Relaxed structures from a DFT study of Al on Sc's site next to interstitial H in Sc2O3 (Ia-3)

They can include metastable forms and reference structures, such as a clean host or a free molecule. Learned potentials proposed many of the starting structures, and made any amorphous part.

A periodic cell (AlHO96Sc63, charge +1), relaxed in HSE06:
161
Lattice="0 9.8249 9.8249 -9.8249 -9.8249 0 0 -9.8249 9.8249" pbc="T T T"
O -1.63 -1.214 1.179
O -3.868 -3.167 1.298
O -6.072 -5.978 1.527
Sc -7.377 -7.375 2.457
Sc -4.542 -4.968 2.517
Al -2.374 -2.433 2.535
Sc -0.389 -0.017 2.47
O -3.69 -1.175 3.286
O -8.67 -8.765 3.399
O -6.037 -3.843 3.391
O -5.981 -8.304 3.745
O -1.146 -1.621 3.713
O -3.843 -6.42 3.759
O -8.306 -6.079 3.847
O -3.277 -3.708 3.751
O -1.52 1.139 3.849
Sc -4.875 -2.472 4.54
Sc -9.823 -7.376 4.563
Sc -7.371 -9.472 4.907
Sc -2.434 -5.249 4.911
Sc -7.359 -4.561 4.921
Sc -2.47 -0.382 4.895
Sc -4.916 -7.368 5.275
Sc -0.021 -2.473 5.252
O -8.327 -10.995 5.963
O -3.391 -8.658 5.977
O -6.428 -6.079 5.986
O -1.523 -3.749 5.998
O -3.397 1.161 5.973
O -8.754 -8.31 6.083
O -1.065 -6.428 6.077
O -5.969 -3.399 6.073
O -3.845 -1.513 6.055
O -1.067 3.396 6.086
O -8.669 -13.675 6.417
O -6.076 -8.752 6.426
O -3.743 -5.975 6.426
O -8.654 -3.848 6.428
O -1.173 -1.065 6.401
Sc -7.404 -12.289 7.335
Sc -4.545 -9.8 7.344
Sc -9.481 -9.825 7.358
Sc -7.367 -7.368 7.371
Sc -2.452 -7.367 7.375
Sc -5.263 -4.911 7.375
Sc -0.355 -4.919 7.376
Sc -7.369 -2.455 7.374
Sc -2.457 -2.454 7.375
Sc -4.564 0.004 7.366
Sc -2.46 2.451 7.361
Sc -0.343 4.911 7.365
O -8.661 -15.809 8.313
O -6.088 -10.884 8.279
O -1.172 -8.77 8.32
O -8.663 -5.988 8.31
O -3.748 -3.836 8.31
O -6.084 -1.067 8.307
O -1.167 1.075 8.306
O -6.446 -13.566 8.728
O -8.76 -11.34 8.651
O -3.396 -10.984 8.721
O -3.844 -8.311 8.664
O -5.988 -6.428 8.664
O -1.07 -3.392 8.662
O -8.775 -1.516 8.669
O -3.399 -1.159 8.75
O -3.844 1.526 8.658
O -1.068 6.427 8.681
O -8.307 -8.666 8.762
O -1.517 -6.082 8.76
O -6.435 -3.744 8.764
O -1.52 3.765 8.778
Sc -4.954 -12.236 9.32
Sc -9.818 -7.373 9.475
Sc -0.004 -7.379 9.476
Sc -4.917 -2.453 9.473
Sc -7.374 -15.091 9.826
Sc -7.376 -10.173 9.816
Sc -2.471 -9.493 9.848
Sc -7.382 -5.259 9.83
Sc -2.457 -4.557 9.827
Sc -7.381 -0.354 9.823
Sc -2.458 0.357 9.822
Sc -2.411 5.267 9.813
Sc -9.823 -12.284 10.176
Sc -4.915 -7.364 10.177
Sc -4.92 2.467 10.177
Sc -0.041 7.394 10.215
O -8.299 -13.571 10.9
O -6.422 -8.685 10.899
O -3.396 -6.077 10.897
O -8.372 -3.743 10.891
O -1.506 -1.161 10.89
O -6.429 1.17 10.888
O -3.404 3.824 10.91
O -8.759 -16.254 10.992
O -5.916 -11.398 10.984
O -1.069 -8.34 10.994
O -8.77 -6.422 10.995
O -3.843 -3.391 10.99
O -5.999 -1.516 10.989
O -1.072 1.521 10.99
O -8.633 -10.895 11.34
O -3.748 -8.743 11.35
O -6.086 -5.984 11.341
O -1.16 -3.844 11.344
O -8.694 -1.064 11.343
O -3.747 1.097 11.339
O -1.28 6.076 11.442
H -4.571 -12.388 11.458
Sc -9.469 -14.743 12.283
Sc -7.375 -12.286 12.292
Sc -5.239 -9.819 12.284
Sc -7.373 -7.368 12.28
Sc -2.455 -7.365 12.282
Sc -9.504 -4.895 12.294
Sc -4.56 -4.911 12.279
Sc -7.379 -2.453 12.278
Sc -2.454 -2.457 12.277
Sc -5.268 0.005 12.277
Sc -0.347 -0.002 12.28
Sc -2.44 2.451 12.281
O -8.653 -8.761 13.221
O -1.162 -5.991 13.224
O -6.084 -3.839 13.209
O -3.746 -1.064 13.212
O -1.166 3.833 13.22
O -8.735 -13.219 13.573
O -5.97 -8.313 13.568
O -3.838 -6.428 13.573
O -8.758 -3.397 13.57
O -1.061 -1.518 13.569
O -6.387 -10.994 13.665
O -8.316 -6.074 13.661
O -3.394 -3.746 13.667
O -6.434 -1.163 13.66
O -1.517 1.164 13.659
Sc -9.819 -7.373 14.386
Sc -4.915 -2.456 14.375
Sc -7.358 -9.478 14.738
Sc -2.455 -5.265 14.736
Sc -7.369 -4.562 14.726
Sc -2.454 -0.356 14.727
Sc -9.817 -12.28 15.089
Sc -4.912 -7.367 15.088
O -8.304 -10.995 15.804
O -6.429 -6.077 15.806
O -1.512 -3.748 15.814
O -8.752 -8.312 15.901
O -5.982 -3.395 15.898
O -3.837 -1.524 15.897
O -6.078 -8.752 16.252
O -3.745 -5.973 16.26
O -1.164 -1.075 16.252
Sc -9.473 -9.825 17.196
Sc -7.375 -7.371 17.193
Sc -5.274 -4.925 17.186
Sc -2.44 -2.45 17.179
O -3.749 -3.847 18.198
O -5.986 -6.423 18.486
O -8.311 -8.659 18.578

A periodic cell (AlHO96Sc63, charge +1), relaxed in DD-r2SCAN (23.5% exact exchange):
161
Lattice="0 9.7988 9.7988 -9.7988 -9.7988 0 0 -9.7988 9.7988" pbc="T T T"
O -1.629 -1.214 1.179
O -3.855 -3.165 1.29
O -6.057 -5.961 1.524
Sc -7.358 -7.356 2.451
Sc -4.532 -4.954 2.509
Al -2.363 -2.427 2.531
Sc -0.386 -0.018 2.466
O -3.679 -1.177 3.272
O -8.647 -8.743 3.391
O -6.02 -3.833 3.381
O -5.965 -8.282 3.736
O -3.833 -6.404 3.749
O -3.265 -3.698 3.737
O -1.144 -1.619 3.704
O -8.283 -6.064 3.839
O -1.517 1.136 3.84
Sc -4.861 -2.467 4.531
Sc -9.797 -7.356 4.554
Sc -7.352 -9.449 4.895
Sc -2.428 -5.233 4.898
Sc -7.34 -4.551 4.908
Sc -2.465 -0.379 4.882
Sc -0.021 -2.467 5.238
Sc -4.903 -7.348 5.259
O -8.305 -10.966 5.947
O -3.382 -8.635 5.962
O -6.411 -6.063 5.97
O -1.521 -3.739 5.982
O -3.836 -1.51 6.039
O -3.388 1.158 5.957
O -8.732 -8.287 6.068
O -1.062 -6.412 6.062
O -5.952 -3.39 6.057
O -1.064 3.387 6.072
O -8.646 -13.64 6.401
O -6.061 -8.73 6.41
O -3.733 -5.958 6.41
O -8.631 -3.839 6.412
O -1.171 -1.061 6.384
Sc -7.384 -12.256 7.318
Sc -9.458 -9.798 7.339
Sc -4.536 -9.776 7.327
Sc -4.554 0.004 7.346
Sc -2.453 2.445 7.344
Sc -0.341 4.898 7.348
Sc -7.348 -7.348 7.352
Sc -2.446 -7.348 7.356
Sc -5.247 -4.899 7.356
Sc -0.352 -4.906 7.357
Sc -7.349 -2.449 7.355
Sc -2.451 -2.447 7.356
O -8.639 -15.766 8.292
O -6.073 -10.855 8.258
O -1.17 -8.749 8.299
O -8.64 -5.971 8.289
O -3.738 -3.827 8.288
O -6.069 -1.063 8.285
O -1.165 1.071 8.285
O -8.737 -11.31 8.629
O -3.835 -8.29 8.642
O -5.972 -6.411 8.641
O -1.067 -3.383 8.639
O -8.753 -1.514 8.647
O -3.835 1.522 8.635
O -6.429 -13.53 8.708
O -3.387 -10.957 8.702
O -8.285 -8.643 8.74
O -1.514 -6.067 8.739
O -6.418 -3.734 8.742
O -3.39 -1.156 8.728
O -1.066 6.41 8.66
O -1.518 3.755 8.757
Sc -4.941 -12.205 9.302
Sc -9.794 -7.353 9.453
Sc -0.005 -7.36 9.454
Sc -4.904 -2.447 9.451
Sc -7.355 -15.049 9.801
Sc -7.356 -10.145 9.792
Sc -2.465 -9.472 9.824
Sc -7.363 -5.243 9.805
Sc -2.451 -4.548 9.802
Sc -7.362 -0.351 9.798
Sc -2.452 0.353 9.797
Sc -2.407 5.254 9.793
Sc -9.797 -12.252 10.148
Sc -4.902 -7.345 10.149
Sc -4.907 2.46 10.149
Sc -0.042 7.375 10.187
O -8.277 -13.534 10.872
O -6.405 -8.661 10.87
O -3.386 -6.061 10.868
O -8.349 -3.733 10.861
O -1.503 -1.159 10.861
O -6.413 1.167 10.859
O -3.395 3.811 10.881
O -8.737 -16.212 10.964
O -5.903 -11.367 10.955
O -1.066 -8.319 10.967
O -8.748 -6.405 10.968
O -3.834 -3.382 10.962
O -5.982 -1.512 10.961
O -1.069 1.517 10.962
O -8.611 -10.865 11.312
O -3.738 -8.721 11.321
O -6.07 -5.968 11.312
O -1.158 -3.835 11.315
O -8.671 -1.061 11.314
O -3.737 1.092 11.31
H -4.545 -12.363 11.435
O -1.276 6.062 11.417
Sc -7.354 -7.349 12.248
Sc -4.55 -4.899 12.248
Sc -2.448 -2.451 12.246
Sc -7.36 -2.447 12.246
Sc -5.253 0.004 12.245
Sc -0.344 -0.002 12.248
Sc -2.435 2.444 12.25
Sc -9.446 -14.703 12.252
Sc -7.355 -12.252 12.26
Sc -5.223 -9.794 12.251
Sc -2.448 -7.346 12.25
Sc -9.481 -4.882 12.262
O -8.63 -8.739 13.187
O -1.159 -5.975 13.19
O -6.068 -3.83 13.175
O -3.736 -1.061 13.178
O -1.164 3.823 13.185
O -8.712 -13.184 13.538
O -5.953 -8.291 13.532
O -3.829 -6.412 13.538
O -8.736 -3.387 13.534
O -1.058 -1.515 13.533
O -6.369 -10.966 13.63
O -8.294 -6.058 13.627
O -3.385 -3.736 13.633
O -6.417 -1.161 13.625
O -1.513 1.161 13.625
Sc -4.902 -2.449 14.34
Sc -9.793 -7.354 14.351
Sc -7.339 -9.456 14.699
Sc -2.448 -5.249 14.698
Sc -7.35 -4.553 14.688
Sc -2.448 -0.354 14.69
Sc -9.791 -12.248 15.048
Sc -4.899 -7.348 15.047
O -8.282 -10.966 15.762
O -6.412 -6.061 15.764
O -1.509 -3.738 15.773
O -8.73 -8.29 15.86
O -5.965 -3.385 15.858
O -3.829 -1.521 15.857
O -6.063 -8.73 16.21
O -3.734 -5.957 16.218
O -1.161 -1.072 16.21
Sc -7.356 -7.351 17.148
Sc -5.258 -4.912 17.142
Sc -2.435 -2.445 17.135
Sc -9.451 -9.799 17.151
O -3.74 -3.838 18.15
O -5.969 -6.406 18.437
O -8.289 -8.636 18.53

A periodic cell (AlHO96Sc63, charge +1), relaxed in r2SCAN:
161
Lattice="0 9.8338 9.8338 -9.8338 -9.8338 0 0 -9.8338 9.8338" pbc="T T T"
O -1.635 -1.218 1.181
O -3.864 -3.17 1.299
O -6.081 -5.98 1.53
Sc -7.384 -7.383 2.46
Sc -4.546 -4.973 2.519
Al -2.378 -2.437 2.536
Sc -0.389 -0.018 2.475
O -3.691 -1.177 3.287
O -8.676 -8.776 3.403
O -6.045 -3.85 3.394
O -5.984 -8.311 3.748
O -1.147 -1.626 3.715
O -3.85 -6.428 3.762
O -3.277 -3.71 3.755
O -8.312 -6.088 3.855
O -1.523 1.142 3.856
Sc -4.879 -2.476 4.546
Sc -9.832 -7.383 4.569
Sc -7.378 -9.482 4.912
Sc -2.438 -5.253 4.916
Sc -7.366 -4.566 4.927
Sc -2.474 -0.382 4.9
Sc -4.921 -7.375 5.28
Sc -0.022 -2.474 5.256
O -8.335 -11.007 5.966
O -3.393 -8.664 5.981
O -6.435 -6.087 5.99
O -1.526 -3.75 6.001
O -3.399 1.165 5.977
O -8.765 -8.316 6.092
O -1.064 -6.435 6.086
O -5.972 -3.402 6.082
O -3.852 -1.515 6.064
O -1.065 3.398 6.095
O -8.676 -13.691 6.424
O -6.084 -8.763 6.434
O -3.745 -5.978 6.434
O -8.66 -3.855 6.436
O -1.177 -1.062 6.408
Sc -7.412 -12.3 7.343
Sc -9.491 -9.834 7.366
Sc -4.549 -9.81 7.353
Sc -7.374 -7.375 7.379
Sc -2.454 -7.374 7.383
Sc -5.267 -4.916 7.383
Sc -0.355 -4.923 7.384
Sc -7.375 -2.458 7.381
Sc -2.46 -2.456 7.383
Sc -4.569 0.004 7.373
Sc -2.463 2.453 7.369
Sc -0.343 4.915 7.374
O -8.668 -15.82 8.321
O -6.096 -10.892 8.287
O -1.175 -8.781 8.328
O -8.669 -5.991 8.318
O -3.749 -3.843 8.317
O -6.092 -1.065 8.315
O -1.171 1.073 8.314
O -6.454 -13.578 8.74
O -8.771 -11.352 8.658
O -3.397 -10.996 8.734
O -3.85 -8.318 8.671
O -5.991 -6.435 8.671
O -1.068 -3.394 8.669
O -8.786 -1.519 8.676
O -3.851 1.528 8.665
O -1.066 6.434 8.688
O -8.314 -8.673 8.774
O -1.52 -6.09 8.772
O -6.442 -3.746 8.776
O -3.401 -1.162 8.762
O -1.524 3.767 8.79
Sc -4.958 -12.248 9.331
Sc -9.828 -7.38 9.485
Sc -0.004 -7.386 9.487
Sc -4.922 -2.455 9.483
Sc -7.382 -15.104 9.836
Sc -7.382 -10.183 9.827
Sc -7.389 -5.263 9.84
Sc -2.459 -4.562 9.837
Sc -7.388 -0.354 9.833
Sc -2.461 0.356 9.832
Sc -2.415 5.272 9.826
Sc -2.472 -9.504 9.859
Sc -9.832 -12.295 10.186
Sc -4.919 -7.372 10.187
Sc -4.925 2.469 10.187
Sc -0.041 7.402 10.224
O -8.306 -13.581 10.909
O -6.428 -8.692 10.908
O -3.397 -6.085 10.904
O -8.378 -3.745 10.897
O -1.508 -1.165 10.898
O -6.436 1.173 10.896
O -3.407 3.823 10.919
O -8.77 -16.27 11.005
O -5.921 -11.41 10.997
O -1.066 -8.348 11.008
O -8.781 -6.429 11.008
O -3.85 -3.394 11.003
O -6.001 -1.518 11.002
O -1.07 1.523 11.003
O -8.639 -10.902 11.353
O -3.749 -8.755 11.362
O -6.093 -5.988 11.353
O -1.164 -3.85 11.356
O -8.699 -1.062 11.355
O -3.749 1.094 11.351
H -4.577 -12.404 11.466
O -1.282 6.08 11.456
Sc -9.478 -14.756 12.296
Sc -7.382 -12.297 12.305
Sc -5.242 -9.829 12.298
Sc -7.38 -7.375 12.292
Sc -2.457 -7.372 12.294
Sc -9.514 -4.9 12.304
Sc -4.565 -4.916 12.291
Sc -7.386 -2.456 12.289
Sc -2.457 -2.46 12.289
Sc -5.273 0.004 12.289
Sc -0.347 -0.002 12.292
Sc -2.443 2.452 12.293
O -8.659 -8.772 13.234
O -1.165 -5.994 13.237
O -6.091 -3.846 13.221
O -3.747 -1.063 13.224
O -1.17 3.84 13.233
O -8.746 -13.23 13.585
O -5.972 -8.32 13.58
O -3.845 -6.436 13.584
O -8.769 -3.399 13.58
O -1.06 -1.521 13.58
O -6.393 -11.007 13.682
O -8.323 -6.082 13.677
O -3.397 -3.748 13.683
O -6.441 -1.167 13.676
O -1.52 1.167 13.676
Sc -9.828 -7.379 14.401
Sc -4.92 -2.458 14.39
Sc -7.376 -4.567 14.739
Sc -2.457 -0.357 14.742
Sc -7.365 -9.488 14.752
Sc -2.457 -5.269 14.75
Sc -9.826 -12.291 15.103
Sc -4.916 -7.374 15.102
O -8.31 -11.007 15.816
O -6.436 -6.084 15.818
O -1.515 -3.75 15.826
O -8.764 -8.319 15.918
O -5.985 -3.397 15.915
O -3.844 -1.527 15.914
O -6.086 -8.763 16.269
O -3.746 -5.976 16.276
O -1.167 -1.074 16.269
Sc -9.483 -9.834 17.212
Sc -7.382 -7.378 17.209
Sc -5.279 -4.93 17.202
Sc -2.443 -2.453 17.195
O -3.752 -3.854 18.214
O -5.988 -6.43 18.502
O -8.317 -8.665 18.599
